Calculated properties

Crystal & Space group & System & Method & Remark & Result \\
\hline
YTiF6 & Fm-3m & (001) surface, 12.4 Å film & r²SCAN & doubtful: the reference from which the result counts may be unsound & γ_surf 0.42 J m⁻² \\
intermetallic MnFePt6Ni & Fmm2, no. 42 & - & r²SCAN & - & formation energy from the elements -0.35 eV per atom \\
Nb2Pd9Sb & P4/mmm & - & r²SCAN+rVV10+SOC & - & D(E) averaged from about 0.4 eV below to about 0.4 eV above EF 0.634 states/eV per atom \\
CrCo3Te4Br4 & P1, no. 1 & - & r²SCAN+rVV10 & doubtful: the gap is so narrow that the bands may be inverted & CBM effective mass 0.63 m_0 \\
SbSe2 & P-3m1 & sheet, 3 layers & r²SCAN+rVV10 & - & D(E) averaged from about 0.2 eV below to about 0.2 eV above EF 0.549 states/eV per atom \\
intermetallic PtCuAl & F-43m, no. 216 & (110) surface, 6.1 Å thick film & vdW-DF3-opt1 & doubtful: it includes the strain energy of another functional's geometry & γ_surf 1.39 J m⁻² \\
ScSbSeTe2 & P1, no. 1 & neutral Sc vacancy (V_Sc) (site 3 of 3), calculated in a cell of 30 atoms & HSE06+D3(BJ) & - & calculated electronic gap between occupied and empty levels 0.000 eV \\
TaW3SSe7 & Cm, no. 8 & - & r²SCAN+D3(BJ) & - & D(E) averaged from about 0.4 eV below to about 0.4 eV above EF 0.244 states/eV per atom \\
BaSbAs2 & C2/m & - & r²SCAN & - & D(E) averaged from about 0.4 eV below to about 0.4 eV above EF 0.090 states/eV per atom \\
intermetallic La2Rh2Zn & C2/c, no. 15 & (001) surface, 11.5 Å thick film & rVV10 & doubtful: it includes the strain energy of another functional's geometry & γ_surf 1.45 J m⁻² \\
Mg3IrZn8 & Cm & neutral Zn vacancy (site 2 of 4), 36-atom cell, from the pure elements & r²SCAN & - & E_f 0.77 eV \\
Ge3Si11 & Cm, no. 8 & neutral Si vacancy (V_Si) (site 2 of 11), calculated in a cell of 28 atoms & GGA-PBEsol & - & average displacement of first-nearest-neighbor atoms away from the defect site -0.290 angstrom; maximum host-atom displacement 0.401 angstrom \\
Si3C & P-6m2, no. 187 & N at the C position (N_C), 1 out of 8 & GGA-PBEsol & doubtful & D(E) averaged from about 0.4 eV below to about 0.4 eV above EF 0.206 states/eV per atom \\
yttrium bismuth oxide (YBiO3) & R-3, no. 148 & (0001) surface, 19.7 Å thick film & GGA-PBEsol & - & γ_surf 1.08 J m⁻² \\
TaRhNiCu & I-4m2 & (100) surface, 5.7 Å film & HSE12s & - & D(E) averaged from about 0.2 eV below to about 0.2 eV above EF 0.707 states/eV per atom \\
cesium ruthenium oxide (Cs4RuO4) & - & (010)-cut slab, about 13 Å thick, orientation given in the ordered crystal's axes, with sulfur in place of the outermost oxygen & GGA-PBEsol & doubtful & spin polarization near the Fermi level 12.92 % \\